{"compound": "8H-ZnS", "space_group": "P63mc", "system": "Zn on S's site, site 2b at 1/3 2/3 0.22, in the growth that favours it most", "method": "r2SCAN with HSE06 band edges", "defect formation energy at the valence band maximum (q = +2) [eV]": -0.55, "defect formation energy at the valence band maximum (q = +1) [eV]": 1.15, "defect formation energy at the valence band maximum (q = 0) [eV]": 3.07, "defect formation energy at the valence band maximum (q = -1) [eV]": 5.90, "defect formation energy at the valence band maximum (q = -2) [eV]": 9.31}
{"compound": "Sr2InTaO6", "space_group": "C2/m", "system": "Sr vacancy", "method": "r2SCAN with HSE06 band edges", "remark": "further charges may be stable", "0–0 transition energy for electron capture starting from charge state -1 [eV]": 4.59, "Franck–Condon shift for electron capture at charge -1 [eV]": 1.33, "mean energy of the phonons coupled to electron capture by a center of charge -1 [meV]": 48, "lower bound on the Huang–Rhys factor S for electron capture in charge state -1": 27.5, "classical energy barrier to non-radiative electron capture by the defect in charge state -1 [eV]": 2.00, "emission peak energy for radiative electron capture in charge state -1 [eV]": 3.26}
{"compound": "Fe₂La₂S₅", "space_group": "Cmc2₁", "method": "DFT-r2SCAN", "enthalpy of formation [eV/atom]": -1.62}
{"compound": "delta-SnAu", "space_group": "P6₃/mmc", "system": "single indium impurity atom", "method": "DFT-r2SCAN", "remark": "it replaces Sn", "heat of solution ΔH_sol at the solubility limit [eV]": -0.04, "relaxation volume ΔV_rel [Å³ per solute atom]": -2.0}
{"compound": "MgAgO₂", "space_group": "Cmmm", "system": "(130)-oriented surface, terminated by half a layer of AgMg, with O beneath", "method": "DFT-r2SCAN", "work function Φ [eV]": 4.58}
{"compound": "Bi₄In₃Ca", "space_group": "C2/m", "system": "(001)-oriented surface, In-terminated, with Bi beneath and, on the other side, Bi-terminated, with In beneath", "method": "r2SCAN+rVV10", "mean surface energy γ [J/m²]": 0.42, "mean tensile surface stress averaged over in-plane directions [N/m]": 0.7}
{"compound": "GaAu₃Ca", "space_group": "Pa3̄", "system": "(110)-oriented surface, terminated by half a layer of Ca₂Ga₂, with Au beneath", "method": "DFT-r2SCAN", "average surface stress (f_xx + f_yy)/2 (positive in tension) [N/m]": 1.3}
{"compound": "BaLa2O4", "space_group": "Fd-3m", "system": "O vacancy", "method": "r2SCAN with HSE06 band edges", "remark": "further charges may be stable", "unpaired-spin count for q = +2": 0.00, "unpaired-spin count for q = +1": 1, "unpaired-spin count for q = 0": 0.00}
{"compound": "SrFe₀.₂₅Mo₀.₇₅O₃", "space_group": "P4/mmm", "system": "random mixed crystal", "method": "r2SCAN+U", "average magnitude of the local Fe spin moment (atomic spheres) [μ_B]": 3.90, "average magnitude of the local Mo spin moment (atomic spheres) [μ_B]": 0.82}
{"compound": "Sc2Se3", "space_group": "Fddd", "system": "Se vacancy, site 16e at 0.37 0.12 0.12", "method": "DFT-HSE06", "remark": "further charges may be stable", "(2+/+) level relative to the valence band maximum [eV]": 1.40, "(2+/+) level's depth below the conduction band minimum [eV]": 0.06, "(+/0) level relative to the valence band maximum [eV]": 1.44, "(+/0) level's depth below the conduction band minimum [eV]": 0.02}
{"compound": "KNa2O(OH)", "space_group": "I4mm", "system": "H vacancy, in the growth that favours it most", "method": "r2SCAN with HSE06 band edges", "remark": "further charges may be stable", "defect formation energy at the valence band maximum (q = 0) [eV]": 0.30, "defect formation energy at the valence band maximum (q = -1) [eV]": 2.06}
{"compound": "CuLaS₂", "space_group": "P2₁/c", "system": "nitrogen dopant on a sulfur site (N_S), 4e position (0.09, 0.73, 0.5), grown under conditions most conducive to this defect", "method": "r2SCAN with HSE06 band edges", "remark": "further charges may be stable", "defect formation energy at the valence band maximum (q = +1) [eV]": 2.93, "defect formation energy at the valence band maximum (q = -1) [eV]": 3.58}